Computed values

formula; space group; method; heat of formation [eV/atom]
C1 N2 Ti3; P-3m1, no. 164; LDA; -1.78